HfCp2Cl2 adsorbed on bare TiN(100), molecular adsorbate, areal density 0.86 nm⁻² by vdW-DF2 -> shortest bond from adsorbate Cl to surface Ti 2.80 Å